DFT results

tetragonal AlLaSi (space group I41md)
functional: r2SCAN meta-GGA
V/N: 22.9 Å³/atom